Relaxed structures from a DFT study of a regular Hf atom (as a self-trapping site) near the interface of La-doped HfO2/SiO2 on Si(001)

They can include metastable forms and reference structures, such as a clean host or a free molecule. Learned potentials proposed many of the starting structures, and made any amorphous part.

A periodic cell (H4Hf29La4O128Si122, charge -1, net moment 1 μB), relaxed in r2SCAN:
287
Lattice="10.8885 0 0 0 10.8885 0 -0.2157 0.2866 38.3443" pbc="T T T"
Si 7.343 1.502 0.16
Si 6.422 6.598 0.345
Si 3.555 9.474 0.309
Si 9.248 3.966 0.478
Si 4.292 4.353 0.533
Si 1.64 7.017 0.471
Si 9.946 10.042 0.515
Si 0.687 0.959 0.63
Si 5.524 2.627 1.508
Si 5.317 8.324 1.535
Si 8.012 5.505 1.716
Si 10.873 8.21 1.664
Si 2.502 0.033 1.79
Si 8.244 0.093 1.805
Si 10.754 2.783 1.832
Si 2.769 5.529 1.868
Si 4.036 1.414 2.951
Si 9.441 6.876 3.001
Si 6.727 9.598 2.973
Si 1.313 4.146 3.095
Si 6.724 4.054 3.051
Si 4.081 6.982 3.122
Si 1.253 9.529 3.182
Si 9.438 1.485 3.26
Si 5.363 0.059 4.36
Si 2.697 2.766 4.392
Si 5.399 5.5 4.394
Si 10.803 5.523 4.397
Si 8.083 8.234 4.366
Si 10.813 0.054 4.502
Si 8.046 2.818 4.534
Si 2.665 8.229 4.505
Si 1.333 1.418 5.802
Si 6.681 1.407 5.806
Si 4.014 4.159 5.761
Si 9.462 4.185 5.81
Si 1.275 6.853 5.803
Si 6.768 6.852 5.767
Si 4.035 9.615 5.799
Si 9.422 9.575 5.789
Si 5.344 2.798 7.144
Si 10.827 2.794 7.125
Si 2.644 5.488 7.132
Si 5.391 8.219 7.116
Si 10.807 8.235 7.139
Si 8.073 10.936 7.132
Si 2.678 0.066 7.17
Si 8.115 5.531 7.17
Si 4.005 1.444 8.531
Si 9.446 1.42 8.475
Si 1.292 4.14 8.502
Si 6.733 4.146 8.5
Si 4.016 6.861 8.478
Si 9.47 6.892 8.525
Si 1.295 9.584 8.511
Si 6.734 9.581 8.5
Si -0.055 0.099 9.838
Si 5.397 0.083 9.842
Si 8.065 2.749 9.846
Si -0.047 5.521 9.844
Si 5.373 5.513 9.85
Si 2.618 2.779 9.869
Si 2.658 8.199 9.853
Si 8.095 8.242 9.858
Si 9.465 4.123 11.13
Si 4 4.13 11.192
Si 6.742 6.873 11.214
Si 4.035 9.603 11.162
Si 9.454 9.642 11.174
Si 1.273 1.444 11.268
Si 6.702 1.425 11.285
Si 1.319 6.833 11.254
Si 8.103 5.427 12.478
Si -0.068 8.28 12.486
Si 5.391 8.28 12.534
Si 2.707 10.951 12.537
Si 5.263 2.777 12.627
Si 10.769 2.842 12.586
Si 2.674 5.416 12.616
Si 8.131 10.974 12.598
Si 9.487 6.824 13.743
Si 6.701 4.145 13.893
Si 4.055 6.874 13.856
Si 1.309 9.629 13.853
Si 6.767 9.609 13.948
Si 9.426 1.505 13.993
Si 3.901 1.414 14.087
Si 1.296 4.053 14.057
Si 0.316 0.461 15.083
Si 0.232 5.849 15.117
Si 7.936 7.907 15.081
Si 2.486 8.041 15.113
Si 5.64 5.783 15.188
Si 5.617 0.3 15.276
Si 7.767 2.613 15.31
Si 1.982 2.165 15.406
O 1.352 6.955 15.586
O 6.803 6.867 15.67
O 6.694 1.445 15.772
H 5.037 5.213 16.421
O 8.87 8.373 16.357
H -0.086 10.852 16.418
O 3.184 8.568 16.506
O 10.463 5.437 16.557
O 5.042 10.484 16.648
O 8.216 3.408 16.681
O 2.03 2.344 17.091
Si 3.795 9.774 17.371
O 2.633 10.812 17.718
Si 8.902 8.314 17.95
Si 10.514 5.631 18.135
Si 8.141 3.96 18.19
Si 1.91 1.246 18.306
O 7.238 5.301 18.365
O 7.426 7.976 18.513
O 9.425 9.739 18.461
O 0.363 0.825 18.64
O 9.878 7.106 18.565
O 9.62 4.41 18.71
O 1.104 5.599 18.789
O 4.324 9.17 18.793
O 7.518 2.801 19.111
O 5.189 6.693 19.09
Si 6.812 6.626 19.192
Si 10.3 10.681 19.447
O 2.582 1.683 19.716
Si 4.273 7.847 19.748
O 5.723 0.978 19.89
O 2.8 7.221 20.026
O 3.205 4.656 20.142
Si 2.046 5.778 20.088
Si 6.561 2.281 20.292
O 0.315 9.569 20.265
O 9.36 0.575 20.469
O 5.585 3.562 20.687
O 7.281 6.67 20.742
O 2.865 9.888 20.885
O 5.096 8.456 21.032
Hf 4.748 10.588 21.054
O 0.584 3.099 21.255
Si 4.261 4.289 21.315
O 1.057 5.668 21.401
La 9.928 7.41 21.459
Si 1.402 9.782 21.494
Hf 2.121 1.947 21.65
O 7.443 2.095 21.647
O 9.487 5.001 21.586
O 8.463 9.175 21.653
Si 0.047 4.417 21.973
Hf 8.35 0.278 22.137
O 4.907 5.563 22.076
O 1.069 0.307 22.247
O 3.932 0.934 22.33
Hf 6.776 8.289 22.317
O 3.45 3.407 22.393
O 1.078 8.546 22.438
O 6.306 10.396 22.363
La 7.323 4.593 22.484
O 7.808 6.798 23.155
O 9.615 0.558 23.573
O 0.023 4.159 23.559
O 2.631 6.806 23.705
O 10.207 7.411 23.749
O 5.284 8.127 23.831
O 1.961 1.985 23.936
Hf 4.479 6.365 23.918
O 5.795 2.557 24.076
Hf 3.998 1.765 24.199
O 7.564 9.115 24.34
Hf 1.136 7.87 24.446
Hf 0.47 0.805 24.534
O 6.184 5.15 24.46
Hf 8.637 7.472 24.966
O 1.345 9.919 24.952
O 4.162 10.814 25.014
Hf 5.864 9.726 25.258
Hf 10.716 4.296 25.52
O 0.779 6.049 25.463
O 8.988 5.475 25.57
O 10.387 2.162 25.733
Hf 5.993 3.666 25.779
O 4.175 5.866 25.861
O 4.207 2.683 26.174
O 9.854 8.462 26.237
O 2.242 7.939 26.301
O 7.704 2.97 26.406
O 4.811 8.671 26.572
Hf 2.775 9.879 26.565
O 6.667 10.897 26.642
O 1.887 0.873 26.741
O 1.53 4.002 26.8
Hf 2.316 5.943 26.784
O 7.427 7.396 26.816
O 6.318 5.038 27.349
Hf 9.169 1.983 27.434
Hf 5.395 6.859 27.351
O 9.88 4.098 27.533
Hf 8.303 5.456 27.541
O 9.689 10.911 27.726
Hf 3.195 1.983 27.823
O 4.074 10.893 27.947
Hf 9.016 8.792 27.993
O 3.794 5.958 28.295
O 1.084 6.139 28.409
O 1.734 9.561 28.421
Hf 6.154 0.346 28.527
O 9.239 6.815 28.686
O -0.139 2.144 28.801
Hf 0.678 4.06 28.802
O 7.62 1.78 28.941
O 5.046 2.128 29.049
O 7.42 9.605 29.024
Hf 0.362 11.061 29.143
O 2.518 3.389 29.151
O 5.782 7.229 29.293
O 8.033 4.65 29.429
O 10.358 9.164 29.482
O 2.277 0.924 29.583
Hf 1.156 7.737 29.707
O 3.219 8.017 29.822
Hf 3.253 10.037 29.98
Hf 6.706 3.291 30.132
O 5.261 10.219 30.148
Hf 4.134 6.172 30.242
O 5.11 4.433 30.521
Hf 6.471 8.63 30.633
O -0.05 4.643 30.651
O 2.178 5.794 30.843
Hf 9.088 5.893 30.819
O 8.108 7.617 30.899
O -0.169 7.151 31.026
O -0.083 0.53 31.15
La 3.591 2.349 31.154
O 1.504 9.25 31.199
O 6.115 2.005 31.648
O 1.185 2.905 31.738
O 5.118 7.437 31.745
O 7.861 4.269 31.841
Si 1.346 4.683 31.802
O 3.358 10.892 31.869
La 9.775 8.973 31.994
Si 0.058 1.786 32.17
O 9.446 2.337 32.28
O 2.95 4.306 32.542
O 7.253 9.593 32.457
O 9.262 6.534 32.932
Si 8.491 3.384 33.055
Hf 2.298 9.699 33.076
O 0.669 5.238 33.152
Si 6.035 1.963 33.274
Si 4.637 7.436 33.313
O 3.105 7.929 33.354
O 4.826 3.035 33.607
O 0.533 1.323 33.672
O 4.803 5.862 33.74
O 5.772 0.457 33.801
Si 3.98 4.45 33.785
O 7.39 2.554 33.9
Si 10.152 5.604 33.88
O 0.306 9.725 33.87
Si 6.488 9.862 33.875
O 9.339 4.215 34.126
O 5.51 8.564 34.095
O 3.067 10.659 34.631
Si 0.049 11.087 34.773
O 9.426 0.538 35.242
O 3.262 4.446 35.199
O 7.41 9.89 35.216
O 10.507 6.186 35.335
Si 2.625 0.406 36.029
O 2.758 2.023 36.02
O 1.002 11.008 36.074
Si 8.255 10.826 36.244
Si 2.504 3.582 36.327
O 0.957 4.07 36.318
Si 0.098 5.41 36.675
O 7.258 0.984 37.022
O 3.471 10.637 37.252
O 9.065 9.971 37.361
O 9.695 4.978 37.522
O 0.969 6.483 37.486
H 6.843 7.404 37.45
H 0.836 1.796 37.659
O 3.158 3.942 37.733
O 8.028 3.115 38.203
O 5.092 5.751 38.206
O 2.412 8.476 38.233

A periodic cell (H4Hf29La4O128Si122), relaxed in r2SCAN:
287
Lattice="10.8885 0 0 0 10.8885 0 -0.2157 0.2866 38.3443" pbc="T T T"
Si 7.343 1.489 0.142
Si 6.424 6.592 0.323
Si 3.557 9.47 0.286
Si 9.249 3.958 0.46
Si 4.291 4.343 0.51
Si 1.643 7.005 0.452
Si 9.942 10.028 0.491
Si 0.683 0.951 0.603
Si 5.524 2.617 1.491
Si 5.318 8.316 1.518
Si 10.875 8.2 1.647
Si 8.011 5.497 1.699
Si 2.498 0.029 1.769
Si 8.247 0.082 1.793
Si 10.754 2.771 1.817
Si 2.773 5.518 1.854
Si 4.034 1.406 2.933
Si 6.723 4.046 3.035
Si 9.442 6.866 2.983
Si 6.73 9.586 2.957
Si 1.315 4.135 3.077
Si 4.083 6.974 3.106
Si 9.44 1.474 3.245
Si 1.254 9.524 3.164
Si 5.363 0.048 4.346
Si 2.698 2.757 4.381
Si 5.4 5.491 4.387
Si 10.804 5.511 4.384
Si 8.085 8.221 4.355
Si 10.815 0.044 4.497
Si 8.048 2.807 4.525
Si 2.664 8.223 4.494
Si 1.338 1.408 5.794
Si 6.682 1.393 5.794
Si 4.014 4.147 5.753
Si 9.467 4.172 5.8
Si 1.276 6.841 5.791
Si 6.772 6.841 5.759
Si 4.037 9.606 5.789
Si 9.424 9.56 5.779
Si 5.346 2.783 7.143
Si 10.832 2.783 7.127
Si 2.645 5.476 7.13
Si 5.394 8.209 7.116
Si 10.808 8.221 7.14
Si 8.074 10.92 7.13
Si 2.684 0.056 7.172
Si 8.12 5.517 7.17
Si 4.009 1.433 8.538
Si 9.449 1.401 8.469
Si 1.296 4.13 8.507
Si 6.739 4.129 8.497
Si 4.02 6.847 8.475
Si 9.472 6.88 8.531
Si 1.299 9.572 8.508
Si 6.735 9.569 8.504
Si -0.055 0.08 9.845
Si 8.071 2.728 9.85
Si 2.627 2.774 9.889
Si -0.047 5.506 9.861
Si 5.376 5.495 9.852
Si 2.666 8.19 9.86
Si 8.094 8.229 9.878
Si 5.403 10.959 9.861
Si 9.468 4.093 11.139
Si 4.017 4.124 11.214
Si 6.739 6.846 11.228
Si 4.043 9.587 11.176
Si 9.453 9.633 11.191
Si 1.272 1.427 11.274
Si 6.713 1.412 11.304
Si 1.327 6.825 11.259
Si 8.094 5.382 12.495
Si -0.07 8.264 12.499
Si 10.768 2.821 12.615
Si 2.691 5.419 12.636
Si 5.394 8.258 12.563
Si 2.709 10.937 12.551
Si 8.143 10.968 12.64
Si 5.281 2.769 12.659
Si 9.492 6.774 13.727
Si 4.051 6.876 13.906
Si 1.296 9.629 13.859
Si 6.71 4.123 13.958
Si 6.777 9.585 13.97
Si 3.909 1.401 14.095
Si 9.43 1.505 14.056
Si 1.317 4.043 14.055
Si 0.341 0.465 15.116
Si 0.235 5.813 15.127
Si 7.957 7.86 15.069
Si 2.457 8.054 15.144
Si 5.636 5.771 15.234
Si 5.603 0.267 15.29
Si 2.01 2.181 15.44
Si 7.761 2.592 15.419
O 1.328 6.95 15.574
O 6.816 6.847 15.682
O 6.688 1.398 15.784
O 8.979 8.266 16.284
H -0.041 10.823 16.438
H 5.041 5.209 16.474
O 3.088 8.621 16.54
O 10.505 5.346 16.558
O 4.996 10.469 16.642
O 8.131 3.302 16.85
O 2.074 2.413 17.101
Si 3.738 9.813 17.405
O 2.621 10.896 17.756
Si 9.047 8.225 17.879
Si 10.599 5.543 18.145
O 9.726 9.607 18.291
Si 1.922 1.346 18.356
Si 8.19 3.903 18.355
O 7.558 7.963 18.441
O 7.313 5.269 18.495
O 9.967 7.02 18.545
O 0.343 0.964 18.589
O 9.715 4.327 18.72
O 1.193 5.527 18.772
O 4.279 9.209 18.802
O 5.261 6.782 19.046
Si 6.876 6.672 19.183
Si 10.246 10.776 19.278
O 7.693 2.83 19.439
Si 4.291 7.877 19.736
O 8.916 0.597 19.799
O 2.557 1.773 19.773
O 2.821 7.243 19.976
O 6.223 0.605 20.066
Si 2.083 5.794 20.102
O 3.231 4.671 20.213
Si 7.601 1.436 20.265
O 0.162 9.925 20.415
O 7.323 6.821 20.73
O 5.664 3.635 20.991
O 5.06 8.519 21.034
O 2.835 10.031 20.957
O 0.605 3.239 21.222
Hf 4.77 10.654 21.158
Si 4.359 4.433 21.385
O 1.053 5.795 21.394
O 9.495 5.148 21.466
La 9.9 7.563 21.479
Si 1.358 10.019 21.572
Hf 2.195 2.2 21.743
O 8.297 9.347 21.808
O 7.842 1.688 21.865
Si 0.021 4.541 21.935
O 4.915 5.867 21.961
O 4.001 1.179 22.279
La 7.343 4.462 22.279
Hf 6.668 8.176 22.322
O 1.136 0.542 22.363
O 0.977 8.744 22.456
O 3.472 3.711 22.569
O 5.954 10.248 22.794
Hf 8.099 10.899 23.037
O 7.786 6.795 23.182
O -0.103 4.207 23.508
O 2.672 7.012 23.637
O 10.206 7.417 23.732
O 9.772 0.337 23.882
Hf 4.417 6.253 23.89
O 2.075 2.117 24.02
O 5.432 7.917 24.007
Hf 4.091 1.717 24.24
O 6.033 2.124 24.287
O 6.047 4.857 24.269
Hf 1.136 7.913 24.438
O 7.643 9.295 24.405
Hf 0.655 0.865 24.691
Hf 8.641 7.473 24.965
O 1.417 9.908 24.978
O 4.055 10.772 25.015
Hf 5.757 9.702 25.197
O 0.872 6.003 25.358
Hf 10.722 4.311 25.496
O 9.022 5.52 25.573
O 10.423 2.215 25.763
Hf 6.064 3.568 25.752
O 4.148 5.873 25.851
O 4.236 2.694 26.168
O 9.872 8.435 26.237
O 2.171 7.919 26.342
O 7.817 3.076 26.462
O 4.721 8.68 26.579
Hf 2.759 9.832 26.6
O 6.574 10.871 26.594
O 1.868 0.891 26.684
O 1.542 3.993 26.817
Hf 2.312 5.931 26.787
O 7.4 7.406 26.763
O 6.3 5.043 27.252
Hf 5.376 6.863 27.313
Hf 9.219 2.009 27.47
O 9.923 4.139 27.544
Hf 8.283 5.423 27.513
O 9.702 10.922 27.734
Hf 3.181 2.002 27.803
Hf 9.016 8.786 27.984
O 4.037 10.911 27.953
O 3.792 5.956 28.287
O 1.062 6.146 28.405
O 1.707 9.571 28.439
Hf 6.139 0.335 28.489
O 9.189 6.809 28.674
O -0.13 2.156 28.84
Hf 0.689 4.083 28.815
O 7.609 1.762 28.913
O 5.043 2.134 29.026
O 7.404 9.594 28.984
O 2.533 3.393 29.153
Hf 0.343 11.058 29.185
O 5.778 7.22 29.265
O 8.008 4.628 29.403
O 10.333 9.158 29.49
O 2.259 0.933 29.574
Hf 1.147 7.74 29.704
O 3.212 8.023 29.82
Hf 3.248 10.047 29.971
Hf 6.688 3.271 30.111
O 5.256 10.22 30.126
Hf 4.132 6.17 30.227
O 5.103 4.428 30.512
Hf 6.46 8.624 30.599
O -0.068 4.642 30.663
O 2.166 5.787 30.824
Hf 9.067 5.89 30.787
O 8.092 7.615 30.897
O 10.703 7.142 31.008
La 3.58 2.358 31.141
O -0.093 0.529 31.182
O 1.485 9.254 31.196
O 6.104 2.002 31.64
O 1.18 2.911 31.748
O 5.116 7.436 31.729
O 7.855 4.277 31.825
Si 1.334 4.69 31.802
O 3.352 10.892 31.861
La 9.755 8.951 32.003
Si 0.051 1.796 32.186
O 9.44 2.346 32.29
O 7.242 9.6 32.437
O 2.944 4.319 32.538
O 9.256 6.555 32.927
Si 8.478 3.4 33.046
Hf 2.289 9.695 33.059
O 0.665 5.25 33.154
Si 6.027 1.968 33.265
Si 4.634 7.439 33.295
O 3.101 7.928 33.338
O 4.817 3.038 33.602
O 0.53 1.339 33.691
O 4.802 5.868 33.736
O 5.769 0.464 33.801
Si 3.979 4.457 33.773
O 7.378 2.567 33.892
Si 10.141 5.617 33.867
O 0.302 9.73 33.873
Si 6.479 9.865 33.852
O 9.322 4.234 34.12
O 5.502 8.569 34.081
O 3.067 10.655 34.62
Si 0.051 11.088 34.773
O 3.264 4.45 35.194
O 7.407 9.886 35.196
O 9.429 0.54 35.257
O 10.499 6.191 35.33
Si 2.627 0.402 36.011
O 2.761 2.019 36.02
O 1.005 11.003 36.079
Si 8.248 10.815 36.225
Si 2.503 3.579 36.307
O 0.953 4.061 36.309
Si 0.095 5.404 36.653
O 7.252 0.969 37.019
O 3.476 10.635 37.242
H 6.848 7.398 37.431
O 9.046 9.953 37.355
O 9.697 4.975 37.515
O 0.969 6.469 37.478
H 0.828 1.802 37.638
O 3.148 3.937 37.725
O 8.027 3.104 38.2
O 5.093 5.743 38.197
O 2.418 8.465 38.227

A periodic cell (H4Hf29La4O128Si122, charge -1, net moment 1 μB), relaxed in HSE06:
287
Lattice="10.8885 0 0 0 10.8885 0 -0.2157 0.2866 38.3443" pbc="T T T"
Si 7.356 1.499 0.175
Si 3.551 9.468 0.338
Si 6.428 6.602 0.369
Si 9.251 3.963 0.493
Si 1.634 7.017 0.484
Si 9.952 10.038 0.549
Si 4.309 4.349 0.551
Si 0.689 0.948 0.666
Si 5.536 2.62 1.525
Si 5.312 8.319 1.558
Si 8.017 5.504 1.733
Si -0.01 8.208 1.692
Si 2.503 0.026 1.823
Si 8.244 0.09 1.825
Si 10.749 2.776 1.852
Si 2.767 5.52 1.872
Si 4.04 1.414 2.966
Si 9.442 6.875 3.018
Si 6.722 9.597 2.987
Si 1.311 4.143 3.105
Si 6.727 4.051 3.064
Si 4.073 6.977 3.132
Si 1.252 9.526 3.208
Si 9.434 1.483 3.277
Si 5.361 0.057 4.373
Si 2.696 2.763 4.4
Si 5.396 5.496 4.4
Si 10.802 5.52 4.408
Si 8.079 8.232 4.375
Si 10.809 0.053 4.517
Si 8.043 2.816 4.55
Si 2.662 8.223 4.522
Si 1.33 1.417 5.808
Si 6.676 1.405 5.816
Si 4.01 4.157 5.765
Si 9.46 4.184 5.817
Si 1.27 6.849 5.814
Si 6.762 6.849 5.769
Si 4.031 9.613 5.806
Si 9.415 9.573 5.796
Si 5.337 2.797 7.146
Si 10.823 2.792 7.126
Si 2.64 5.484 7.134
Si 5.387 8.216 7.117
Si 10.8 8.234 7.14
Si 8.068 10.934 7.135
Si 2.673 0.064 7.172
Si 8.109 5.53 7.17
Si 3.996 1.445 8.528
Si 9.44 1.419 8.471
Si 1.285 4.139 8.498
Si 6.726 4.146 8.495
Si 4.01 6.86 8.474
Si 9.461 6.894 8.521
Si 1.288 9.583 8.507
Si 6.727 9.579 8.496
Si 5.39 0.082 9.829
Si 10.827 0.099 9.828
Si 8.056 2.748 9.834
Si -0.054 5.522 9.83
Si 5.367 5.513 9.839
Si 2.65 8.198 9.842
Si 8.085 8.241 9.849
Si 2.607 2.777 9.861
Si 9.457 4.124 11.109
Si 4.026 9.605 11.142
Si 3.99 4.132 11.174
Si 1.309 6.833 11.237
Si 6.733 6.873 11.201
Si 9.444 9.643 11.156
Si 1.262 1.444 11.257
Si 6.691 1.425 11.268
Si 8.095 5.425 12.455
Si 5.378 8.282 12.51
Si 10.808 8.28 12.462
Si 2.698 10.951 12.515
Si 5.248 2.775 12.601
Si 10.756 2.846 12.564
Si 2.663 5.418 12.592
Si 8.122 10.976 12.574
Si 9.476 6.825 13.719
Si 4.037 6.88 13.827
Si 1.295 9.633 13.822
Si 6.684 4.145 13.858
Si 6.754 9.612 13.917
Si 9.411 1.512 13.965
Si 1.286 4.057 14.028
Si 3.889 1.415 14.061
Si 0.307 0.471 15.043
Si 7.914 7.904 15.046
Si 5.62 5.782 15.146
Si 0.224 5.851 15.09
Si 2.468 8.049 15.086
Si 5.606 0.301 15.247
Si 7.747 2.617 15.278
Si 1.97 2.171 15.373
O 6.778 6.867 15.622
O 1.341 6.959 15.553
O 6.681 1.447 15.739
O 8.834 8.359 16.331
H 5.019 5.211 16.381
H -0.091 10.868 16.381
O 10.462 5.432 16.531
O 3.157 8.588 16.477
O 8.186 3.424 16.645
O 5.033 10.478 16.615
O 2.007 2.349 17.058
Si 3.78 9.785 17.34
O 2.638 10.839 17.693
Si 8.89 8.305 17.919
Si 10.492 5.629 18.105
Si 8.107 3.975 18.151
Si 1.893 1.258 18.276
O 7.217 5.321 18.342
O 9.434 9.727 18.406
O 9.86 7.1 18.533
O 7.423 7.986 18.514
O 0.355 0.812 18.608
O 9.586 4.415 18.676
O 1.078 5.597 18.766
O 4.295 9.186 18.771
O 7.46 2.821 19.058
O 5.174 6.715 19.064
Si 6.794 6.638 19.177
Si 10.277 10.678 19.403
O 2.542 1.702 19.695
Si 4.251 7.86 19.72
O 5.653 1.028 19.873
O 2.779 7.231 19.985
O 3.172 4.671 20.123
Si 2.018 5.794 20.057
Si 6.512 2.32 20.252
O 0.269 9.581 20.265
O 9.305 0.575 20.388
O 5.564 3.618 20.661
O 7.245 6.668 20.732
O 2.815 9.912 20.867
O 5.058 8.475 21.009
Hf 4.702 10.603 21.017
O 0.571 3.127 21.27
Si 4.231 4.32 21.294
O 1.036 5.7 21.373
La 9.906 7.432 21.481
Si 1.358 9.809 21.484
Hf 2.11 1.969 21.633
O 7.408 2.132 21.593
O 9.478 5.026 21.618
O 8.434 9.179 21.645
Si 0.046 4.451 21.981
Hf 8.295 0.298 22.057
O 4.849 5.597 22.062
O 1.02 0.342 22.222
O 3.891 0.918 22.331
Hf 6.739 8.312 22.315
O 6.284 10.411 22.287
O 3.446 3.408 22.362
La 7.285 4.643 22.429
O 1.036 8.6 22.458
O 7.769 6.812 23.151
O 9.537 0.588 23.504
O 0.069 4.209 23.565
O 2.595 6.866 23.745
O 10.179 7.439 23.746
O 5.253 8.14 23.825
O 1.946 1.973 23.935
Hf 4.435 6.383 23.92
O 5.782 2.471 24.101
Hf 3.976 1.731 24.207
O 7.515 9.117 24.33
Hf 0.389 0.821 24.434
O 6.112 5.091 24.408
Hf 1.091 7.928 24.476
Hf 8.607 7.481 24.964
O 1.301 10.002 24.996
O 4.133 10.803 25.064
Hf 5.846 9.714 25.303
Hf 10.716 4.333 25.522
O 0.749 6.105 25.487
O 8.974 5.487 25.568
O 10.401 2.173 25.699
Hf 6 3.625 25.759
O 4.157 5.916 25.868
O 4.2 2.657 26.192
O 9.83 8.481 26.214
O 2.201 7.992 26.314
O 7.714 2.947 26.392
O 4.795 8.654 26.598
Hf 2.772 9.899 26.617
O 6.68 10.861 26.672
O 1.515 4.067 26.794
Hf 2.302 5.993 26.789
O 7.411 7.392 26.796
O 1.836 0.819 27.029
O 6.318 5.028 27.309
Hf 9.19 1.996 27.429
Hf 5.397 6.847 27.363
O 9.88 4.109 27.53
Hf 8.3 5.465 27.544
O 9.721 10.93 27.709
Hf 3.274 1.96 27.906
Hf 9.061 8.805 28.005
O 4.133 10.874 27.978
O 3.789 5.986 28.309
O 1.1 6.159 28.43
O 1.838 9.516 28.502
Hf 6.198 0.321 28.563
O 9.236 6.832 28.668
O -0.11 2.167 28.783
Hf 0.708 4.068 28.792
O 7.649 1.784 28.942
Hf 0.463 11.09 29.039
O 5.083 2.1 29.096
O 7.465 9.589 29.052
O 2.542 3.382 29.157
O 5.816 7.201 29.31
O 8.03 4.671 29.435
O 10.446 9.181 29.441
O 2.367 0.922 29.666
Hf 1.224 7.73 29.757
O 3.282 8.003 29.932
Hf 3.306 10.024 30.056
Hf 6.746 3.281 30.161
O 5.316 10.195 30.185
Hf 4.176 6.151 30.26
O 5.141 4.403 30.531
O -0.016 4.639 30.657
Hf 6.511 8.596 30.662
Hf 9.123 5.893 30.833
O 2.213 5.768 30.852
O 8.169 7.631 30.913
O -0.151 7.159 31.021
O -0.015 0.529 31.084
La 3.625 2.338 31.205
O 1.535 9.212 31.273
O 6.131 1.995 31.675
O 1.214 2.9 31.76
O 7.912 4.221 31.833
Si 1.375 4.668 31.808
O 5.188 7.381 31.782
La 9.844 9.014 31.944
O 3.401 10.86 31.933
Si 0.093 1.752 32.14
O 9.468 2.27 32.263
O 7.309 9.577 32.483
O 2.995 4.29 32.555
O 9.286 6.472 32.919
Si 8.54 3.335 33.044
Hf 2.338 9.663 33.132
O 0.718 5.245 33.156
Si 6.069 1.944 33.299
Si 4.7 7.402 33.347
O 3.176 7.905 33.394
O 0.547 1.273 33.644
O 4.857 3.01 33.642
O 5.824 0.436 33.819
Si 4.012 4.427 33.809
O 4.847 5.829 33.782
O 7.428 2.54 33.906
Si 10.187 5.566 33.873
O 0.324 9.692 33.889
Si 6.541 9.841 33.896
O 9.415 4.154 34.099
O 5.575 8.535 34.114
O 3.089 10.645 34.68
Si 0.063 11.063 34.77
O 3.272 4.423 35.208
O 9.446 0.518 35.252
O 10.507 6.148 35.334
O 7.437 9.876 35.251
Si 2.627 0.402 36.06
O 2.756 2.017 36.051
O 1.006 11.009 36.078
Si 2.522 3.578 36.35
Si 8.282 10.82 36.266
O 0.982 4.079 36.364
Si 0.1 5.409 36.69
O 7.286 0.98 37.043
O 3.462 10.642 37.293
O 9.088 9.977 37.391
O 9.703 4.969 37.54
O 0.938 6.51 37.494
H 6.844 7.413 37.474
H 0.834 1.769 37.687
O 3.199 3.933 37.743
O 8.024 3.119 38.225
O 5.104 5.752 38.236
O 2.413 8.471 38.259
